compound  space group  method  result
orthorhombic Cs2O2 (cesium peroxide)  Immm  the study of doping limits (r2SCAN+rVV10, against HSE06's band edges)  E_CBM − E_pin for n-type doping 1.06 eV; lowest Fermi level attainable by p-type doping, referenced to the VBM -0.31 eV
tetragonal CuGaSnS4  I-4  the study of doping limits (r2SCAN+rVV10, against HSE06's band edges)  E_CBM − E_pin for n-type doping 0.709 eV; lowest Fermi level attainable by p-type doping, referenced to the VBM 0.50 eV
monoclinic Li2Ti6O13 (lithium hexatitanate)  C2/m  the study of doping limits (r2SCAN, against HSE06's band edges)  E_CBM − E_pin for n-type doping 0.28 eV; lowest Fermi level attainable by p-type doping, referenced to the VBM 2.21 eV
InSbS4  P2/m  the study of doping limits (r2SCAN+rVV10, against HSE06's band edges)  E_CBM − E_pin for n-type doping -0.30 eV; lowest Fermi level attainable by p-type doping, referenced to the VBM 0.65 eV
monoclinic YInS3  P2_1/m  the study of doping limits (r2SCAN, against HSE06's band edges)  E_CBM − E_pin for n-type doping 0.12 eV; lowest Fermi level attainable by p-type doping, referenced to the VBM 1.14 eV
orthorhombic Sr3AlAs3  Cmce  the study of doping limits (r2SCAN+rVV10, against HSE06's band edges)  E_CBM − E_pin for n-type doping -0.041 eV; lowest Fermi level attainable by p-type doping, referenced to the VBM 0.00 eV
MgZr4O9  C2/m  the study of doping limits (r2SCAN, against HSE06's band edges)  E_CBM − E_pin for n-type doping 0.97 eV; lowest Fermi level attainable by p-type doping, referenced to the VBM 1.96 eV
tetragonal CuAlGeSe4  I-4  the study of doping limits (r2SCAN, against HSE06's band edges)  E_CBM − E_pin for n-type doping 0.72 eV; lowest Fermi level attainable by p-type doping, referenced to the VBM 0.38 eV
orthorhombic Cs2GeTe4  Pnma  the study of doping limits (r2SCAN+rVV10, against HSE06's band edges)  E_CBM − E_pin for n-type doping -0.31 eV
rhombohedral ordered CdTe0.25S0.75  R3m  the study of doping limits (r2SCAN+rVV10, against HSE06's band edges)  E_CBM − E_pin for n-type doping -0.53 eV; lowest Fermi level attainable by p-type doping, referenced to the VBM -0.72 eV; larger of the n-type and p-type doping limits -0.53 eV
ilmenite-type zinc metatitanate  -  the study of doping limits (r2SCAN, against HSE06's band edges)  E_CBM − E_pin for n-type doping 0.74 eV; lowest Fermi level attainable by p-type doping, referenced to the VBM 2.01 eV
tetragonal AgCuInGaTe4  I-4  the study of doping limits (r2SCAN, against HSE06's band edges)  E_CBM − E_pin for n-type doping 0.30 eV; lowest Fermi level attainable by p-type doping, referenced to the VBM -0.24 eV
monoclinic AgCd2InS4  Cm  the study of doping limits (r2SCAN+rVV10, against HSE06's band edges)  E_CBM − E_pin for n-type doping 0.28 eV; lowest Fermi level attainable by p-type doping, referenced to the VBM 0.43 eV
Ba2LuCuO4  P4/mmm  the study of doping limits (r2SCAN, against HSE06's band edges)  E_CBM − E_pin for n-type doping 1.056 eV; lowest Fermi level attainable by p-type doping, referenced to the VBM 0.91 eV
orthorhombic Cu3VTe2Se2  Cmm2  the study of doping limits (r2SCAN+rVV10, against HSE06's band edges)  E_CBM − E_pin for n-type doping -0.01 eV; lowest Fermi level attainable by p-type doping, referenced to the VBM -0.30 eV
Cd2ZnS3  Imm2  the study of doping limits (r2SCAN, against HSE06's band edges)  E_CBM − E_pin for n-type doping -0.61 eV; lowest Fermi level attainable by p-type doping, referenced to the VBM -0.07 eV; larger of the n-type and p-type doping limits -0.07 eV
monoclinic AgZnGaTe3  Cm  the study of doping limits (r2SCAN+rVV10, against HSE06's band edges)  E_CBM − E_pin for n-type doping 0.44 eV; lowest Fermi level attainable by p-type doping, referenced to the VBM -0.18 eV; doping limit (lesser of n-type and p-type) -0.18 eV
K3Ta3O6(BO3)2  P-62m  the study of doping limits (r2SCAN, against HSE06's band edges)  E_CBM − E_pin for n-type doping -0.14 eV; lowest Fermi level attainable by p-type doping, referenced to the VBM 1.58 eV
monoclinic CsCuPdSe5  P2_1/m  the study of doping limits (r2SCAN+rVV10, against HSE06's band edges)  E_CBM − E_pin for n-type doping 0.56 eV; lowest Fermi level attainable by p-type doping, referenced to the VBM 0.28 eV
trigonal SrMg2N2  P-3m1  the study of doping limits (r2SCAN, against HSE06's band edges)  E_CBM − E_pin for n-type doping 0.21 eV; lowest Fermi level attainable by p-type doping, referenced to the VBM 0.43 eV
orthorhombic SrCdO2  Pnma  the study of doping limits (r2SCAN, against HSE06's band edges)  E_CBM − E_pin for n-type doping -0.80 eV; lowest Fermi level attainable by p-type doping, referenced to the VBM 0.32 eV
kesterite Ag2ZnSiSe4  -  the study of doping limits (r2SCAN, against HSE06's band edges)  E_CBM − E_pin for n-type doping 0.731 eV; lowest Fermi level attainable by p-type doping, referenced to the VBM 0.24 eV
monoclinic Li4Sr3Si2N6  C2/m  the study of doping limits (r2SCAN+rVV10, against HSE06's band edges)  E_CBM − E_pin for n-type doping 0.55 eV; lowest Fermi level attainable by p-type doping, referenced to the VBM 0.39 eV; larger of the n-type and p-type doping limits 0.55 eV
TlCd(NO2)3  R3  the study of doping limits (r2SCAN+rVV10, against HSE06's band edges)  E_CBM − E_pin for n-type doping 1.50 eV; lowest Fermi level attainable by p-type doping, referenced to the VBM 0.87 eV
monoclinic Ga2AlAsTe3  Cm  the study of doping limits (r2SCAN+rVV10, against HSE06's band edges)  E_CBM − E_pin for n-type doping 0.232 eV
hexagonal Sc2O2S (scandium oxysulfide)  P6_3/mmc  the study of doping limits (r2SCAN, against HSE06's band edges)  E_CBM − E_pin for n-type doping -0.51 eV; lowest Fermi level attainable by p-type doping, referenced to the VBM 0.03 eV; doping limit (lesser of n-type and p-type) -0.51 eV
tetragonal SrAl2Te4  I422  the study of doping limits (r2SCAN+rVV10, against HSE06's band edges)  E_CBM − E_pin for n-type doping 0.20 eV; lowest Fermi level attainable by p-type doping, referenced to the VBM 0.31 eV; doping limit (lesser of n-type and p-type) 0.20 eV
Cu3TaTe2Se2  Cmm2  the study of doping limits (r2SCAN+rVV10, against HSE06's band edges)  E_CBM − E_pin for n-type doping 0.39 eV; lowest Fermi level attainable by p-type doping, referenced to the VBM -0.34 eV; doping limit (lesser of n-type and p-type) -0.34 eV
monoclinic CuIn5Te8  C2  the study of doping limits (r2SCAN+rVV10, against HSE06's band edges)  E_CBM − E_pin for n-type doping 0.03 eV; lowest Fermi level attainable by p-type doping, referenced to the VBM 0.15 eV
rocksalt cadmium(II) sulfide  Fm-3m  the study of doping limits (r2SCAN, against HSE06's band edges)  E_CBM − E_pin for n-type doping -0.84 eV; lowest Fermi level attainable by p-type doping, referenced to the VBM 0.16 eV; doping limit (lesser of n-type and p-type) -0.84 eV
cubic spinel CuIn5S8  -  the study of doping limits (r2SCAN+rVV10, against HSE06's band edges)  E_CBM − E_pin for n-type doping -0.57 eV; lowest Fermi level attainable by p-type doping, referenced to the VBM 0.52 eV
trigonal MgSb4Te7  P-3m1  the study of doping limits (r2SCAN+rVV10, against HSE06's band edges)  E_CBM − E_pin for n-type doping 0.49 eV; lowest Fermi level attainable by p-type doping, referenced to the VBM 0.09 eV